With DFT-PBEsol, we obtain for polar orthorhombic (Pca21) HfO2 with Ca on 3.12% of the cation sites and compensating vacancies on 1.56% of the O sites ((111) film at -1% biaxial strain, one quasi-random Hf31CaO63 cell) (remark: not checked against measurements) a theoretical band gap (counting any defect levels) of 3.66 eV.
With rev-vdW-DF2 with spin-orbit coupling, we obtain for a WSe$_2$/MoSe$_2$/WSe$_2$ trilayer with AbA CaC AcA stacking (bottom to top) (stacking sequence read from the bottom up, capital letters denote anions, lattice-matched by strain) (remark: not checked against measurements) a theoretical band gap of 0.91 eV.
With DFT-PBEsol, we obtain for Gd-doped monoclinic ZrO$_2$ (P21/c) with Gd on 12.5% of cation sites and charge-compensating vacancies on 3.12% of O sites (+2% biaxial strain relative to the polar phase's (111) plane, lowest-energy orientation for this phase, one Zr$_{28}$Gd$_4$O$_{62}$ SQS cell) (remark: not checked against measurements; 4f levels left out) a theoretical band gap (counting any defect levels) of 3.58 eV.
With DFT-PBEsol, we obtain for O-substituted wurtzite AlN (anion-site fraction 6.25%) with compensating cation vacancies (cation-site fraction 2.08%) (Al$_{47}$N$_{45}$O$_3$ supercell, +2% biaxial strain in the (0001) film plane) (remark: the same calculation in HSE06 missed its lab check) a theoretical band gap (counting any defect levels) of 2.99 eV.
Calculations on polar orthorhombic (Pca21) HfO$_2$ with Nb on 12.5% of the cation sites and N on 6.25% of the anion sites (zero stress, one Hf$_{28}$Nb$_4$O$_{60}$N$_4$ SQS supercell, coherent switching path through the t-phase) with HSE06 on r²SCAN+rVV10 geometries (remark: the tetragonal structure is distorted) yield a theoretical band gap (at the transition state) of 3.88 eV.
With DFT (LDA), we obtain for GaN in the NaCl (B1) structure containing 4.17% zinc and 4.17% hafnium on the metal sites (σ = 0, single SQS configuration, Ga$_{44}$Zn$_2$Hf$_2$N$_{48}$) (remark: the same calculation in HSE06 missed its lab check) a theoretical band gap (counting any defect levels) of 0.45 eV.
Calculations on an AbC BaC-stacked antiparallel heterobilayer of PtS$_2$ on HfS$_2$ (stacking sequence read from the bottom up, capital letters denote anions, lattice-matched by strain) with r²SCAN+rVV10 (remark: not checked against measurements) yield a theoretical band gap of 1.19 eV.
With DFT-HSE06, we obtain for HfO$_2$ in the tetragonal P42/nmc structure with La replacing 12.5% of the cations, charge-balanced by vacancies on 3.12% of the O sites (σ = 0, single SQS configuration, Hf$_{28}$La$_4$O$_{62}$) (remark: not checked against measurements; the tetragonal cell is distorted, and is tetragonal only on average; nearer to cubic than to tetragonal) a theoretical band gap (counting any defect levels) of 5.64 eV.
With HSE06 on r²SCAN+rVV10 geometries, we obtain for Hf$_{0.5}$Zr$_{0.5}$O$_2$ in the tetragonal P42/nmc structure with Ca replacing 6.25% of the cations, charge-balanced by vacancies on 3.12% of the O sites (0% biaxial strain relative to the polar phase's (111) plane, lowest-energy orientation for this phase, one Hf$_{15}$Zr$_{15}$Ca$_2$O$_{62}$ SQS cell) (remark: not checked against measurements; the tetragonal cell is distorted, and is tetragonal only on average) a theoretical band gap (counting any defect levels) of 5.59 eV.
With DFT-PBEsol, we obtain for an anatase TiO$_2$ supercell of 16 formula units with 1 La and 1 Ta substituting for Ti (stress-free C2 structure, lowest-energy arrangement identified) (remark: not checked against measurements) a theoretical band gap of 1.97 eV.
Calculations on rutile-structured TiO$_2$ (C2/m film, (111) orientation, in-plane lattice interpolated 50% from unstrained toward RhO$_2$) with DD-PBE0 on r²SCAN+rVV10 geometries (remark: not checked against measurements; its symmetry isn't settled) yield a theoretical band gap of 3.02 eV.
With HSE06 on r²SCAN+rVV10 geometries, we obtain for substoichiometric antipolar Pbca Hf$_{0.5}$Zr$_{0.5}$O$_2$ missing 3.12% of its oxygen atoms, with the vacancies uncompensated (σ = 0, single SQS configuration, Hf$_{16}$Zr$_{16}$O$_{62}$) (remark: not checked against measurements) a theoretical band gap (counting any defect levels) of 2.43 eV.
Calculations on LaScO$_3$ with the perovskite structure (orthorhombic Pnma, zero stress) with HSE06 on r²SCAN+rVV10 geometries (remark: not checked against measurements) yield a theoretical band gap of 5.87 eV.
Calculations on zinc blende AlN doped with 25% Sc on the cation sites (σ = 0, single SQS configuration, Al$_{36}$Sc$_{12}$N$_{48}$) with HSE06 on r²SCAN+rVV10 geometries (remark: this method missed its lab check) yield a theoretical band gap (counting any defect levels) of 4.19 eV.
Calculations on wurtzite-type ZnO substituted with sodium on 4.17% of the cation sites and compensating oxygen vacancies on 2.08% of the oxygen sites (σ = 0, single SQS configuration, Zn$_{46}$Na$_2$O$_{47}$) with DFT-HSE06 (remark: this method missed its lab check) yield a theoretical band gap (counting any defect levels) of 2.45 eV.
Calculations on Cd-doped monoclinic Hf$_{0.5}$Zr$_{0.5}$O$_2$ (P21/c) with Cd on 9.38% of cation sites and charge-compensating vacancies on 4.69% of O sites (σ = 0, single SQS configuration, Zr$_{15}$Hf$_{14}$Cd$_3$O$_{61}$) with HSE06 on r²SCAN+rVV10 geometries (remark: not checked against measurements) yield a theoretical band gap (counting any defect levels) of 4.63 eV.
Calculations on hexagonal layered AlN with the atomic layers fixed flat (coherent with the wurtzite (0001) plane under +3% biaxial strain) with HSE06 on r²SCAN+rVV10 geometries (remark: this method missed its lab check) yield a theoretical band gap of 4.88 eV.
With HSE06 on r²SCAN+rVV10 geometries, we obtain for neodymium-doped wurtzite GaN (8.33% of cation sites) (σ = 0, single SQS configuration, Ga$_{44}$Nd$_4$N$_{48}$) (remark: this method missed its lab check; 4f levels left out) a theoretical band gap (counting any defect levels) of 3.00 eV.
Calculations on single-layer GaSe covered by an antiparallel SnSe$_2$ monolayer in the AbbA BaC arrangement (stacking sequence read from the bottom up, capital letters denote anions, lattice-matched by strain) with HSE06 on r²SCAN+rVV10 geometries (remark: not checked against measurements) yield a theoretical band gap of 1.15 eV.
Calculations on a (100) superlattice of rutile TiO2 and GeO2 (3 and 1 cation planes in turn, stress-free, space group P2/m) with HSE06 on r²SCAN+rVV10 geometries (remark: not checked against measurements) yield a theoretical band gap of 3.22 eV.
Calculations on Ga,Ta co-doped antipolar orthorhombic Pbca Hf$_{0.5}$Zr$_{0.5}$O$_2$ with 12.5% Ga and 12.5% Ta on the cation sites (σ = 0, single SQS configuration, Hf$_{12}$Zr$_{12}$Ga$_4$Ta$_4$O$_{64}$) with HSE06 on r²SCAN+rVV10 geometries (remark: not checked against measurements) yield a theoretical band gap (counting any defect levels) of 5.14 eV.
With HSE06 on r²SCAN+rVV10 geometries, we obtain for the 180° domain boundary on (31-40) in wurtzite BN (kinked IDB*, kink spacing 3½ cells, migrating by kink motion, -4% biaxial strain perpendicular to the polar axis) (remark: not checked against measurements; small changes of the gap are unreliable) a theoretical band gap (of a single domain, on the supercell's k-mesh) of 6.20 eV, a theoretical band gap (with the walls, on the supercell's k-mesh) of 6.18 eV, a VBM position relative to the single-domain VBM of -0.02 eV and a conduction band edge relative to a single domain's of -0.04 eV.
Calculations on (Ga + Sb)-doped rutile TiO$_2$ (8-f.u. cell, Ti sites substituted with 1 Ga and 1 Sb) (lowest-energy atomic arrangement found, Imm2 after optimization at zero stress) with DD-PBE0 on r²SCAN+rVV10 geometries (remark: not checked against measurements) yield a theoretical band gap of 3.22 eV.
With DD-PBE0 on r²SCAN+rVV10 geometries, we obtain for Ruddlesden-Popper Sr3Ti2O7 ((001) film clamped to the lattice of LaNiO3, space group Ccce) (remark: not checked against measurements) a theoretical band gap of 3.81 eV.
Calculations on polar orthorhombic (Pca21) HfO2 with Y on 6.25% of the cation sites, compensating vacancies on 1.56% of the O sites and uncompensated vacancies on 1.56% of the O sites (stress-free, one quasi-random Hf30Y2O62 cell, uniform polarization reversal through the tetragonal structure) with HSE06 on r²SCAN+rVV10 geometries yield a theoretical band gap (at the transition state) of 2.27 eV.
With HSE06 on r²SCAN+rVV10 geometries, we obtain for scandium-doped wurtzite AlN (8.33% of cation sites) ((0001) film, -1% epitaxial strain, one Al$_{44}$Sc$_4$N$_{48}$ SQS supercell) (remark: this method missed its lab check) a theoretical band gap (counting any defect levels) of 5.69 eV.
Calculations on tetragonal (P42/nmc) ZrO$_2$ doped with 6.25 at.% Ge (cation basis) (0% biaxial strain relative to the polar phase's (111) plane, lowest-energy orientation for this phase, one Zr$_{30}$Ge$_2$O$_{64}$ SQS cell) with HSE06 on r²SCAN+rVV10 geometries (remark: not checked against measurements) yield a theoretical band gap (counting any defect levels) of 5.81 eV.
Calculations on the polar Pca2₁ phase of ZrO$_2$ with 9.38 cat.% Sr and compensating vacancies on 4.69% of O sites (σ = 0, single SQS configuration, Zr$_{29}$Sr$_3$O$_{61}$) with HSE06 on r²SCAN+rVV10 geometries (remark: not checked against measurements) yield a theoretical band gap (counting any defect levels) of 5.11 eV.
With HSE06 on r²SCAN+rVV10 geometries, we obtain for the Ruddlesden-Popper form of Sr$_5$Ti$_4$O$_{13}$ ((001) film at 0% biaxial strain, space group Ccce) (remark: not checked against measurements) a theoretical band gap of 3.38 eV.
With HSE06 on r²SCAN+rVV10 geometries, we obtain for aluminum- and gallium-doped Pca2_1 Hf$_{0.5}$Zr$_{0.5}$O$_2$ with the two dopants on 3.12% and 3.12% of the cation sites respectively and 1.56% of the O sites vacant for charge compensation (no applied stress, Hf$_{15}$Zr$_{15}$AlGaO$_{63}$ quasirandom supercell (one configuration), homogeneous reversal via polar-spacer layer interchange) a theoretical band gap (at the transition state) of 5.24 eV.
With HSE06 on r²SCAN+rVV10 geometries, we obtain for an antiparallel bilayer of WS2 on MoS2 in AbA CbC stacking (sites lettered from the bottom, anions in capitals, strained to a common lattice) (remark: not checked against measurements) a theoretical band gap of 1.65 eV.
Calculations on the polar Pca2₁ phase of HfO$_2$ with 3.12 cat.% Mg and compensating vacancies on 1.56% of O sites ((001)-oriented film at -3% biaxial strain, single Hf$_{31}$MgO$_{63}$ special quasirandom structure, lowest unconstrained polarization-switching path found for 32 formula units) with HSE06 on r²SCAN+rVV10 geometries yield a theoretical band gap (at the transition state) of 5.56 eV.